DFT-LDA predicts that a nanosheet of GaAl5Se6 (remark: doubtful) has an ionization potential (IP) of 5.95 eV. DFT-LDA predicts that the (10-10) AgMg surface (R-3m) (3.4 Å thick film) has a nearest-neighbor distance averaged over all atoms of 2.733 Å, a distance between the top and bottom atomic planes of the slab of 2.512 Å and a minimum interatomic distance of 2.710 Å.